DFT results

1. tetragonal AgBO$_{2}$ (silver metaborate) (I$\bar{4}$2d): r²SCAN+rVV10 total magnetic moment per atom 0.00 μB/atom
2. trigonal HfW$_{3}$O$_{8}$ (P3m1): DFT-r2SCAN mass density 10.29 g/cm^3, energy relative to competing phases 30 meV/atom, cohesive energy of the solid 6.91 eV per atom
3. IrSCl (R3m): r²SCAN+rVV10 average volume per atom 19.6 A^3/atom
4. monoclinic Ga$_{2}$Se$_{2}$S (Cc): DFT-r2SCAN average volume per atom 24.1 A^3/atom